transition-state theory on r2SCAN+rVV10 gives the reaction Hf(NMe2)4 → C8H23HfN4* + H* (by C-H scission; Hf(NMe2)4 = tetrakis(dimethylamido)hafnium) at a full inhibitor layer of benzaldehyde (bound by benzaldehyde → C7H5O* + ½ H2; 2.5 per nm²), less one molecule per cell, on clean Ru(0001) (1.57 nm² cell, gas at 10 Pa) (remark: not checked against measurements; assumes that the H is carried off; with estimated vibrations) a log10 of the net rate per site in s⁻¹, ignoring competing reactions (150 °C) of -0.6, a log10 of the net rate per site in s⁻¹, ignoring competing reactions (250 °C) of -1.8 and a log10 of the net rate per site in s⁻¹, ignoring competing reactions (350 °C) of -2.5.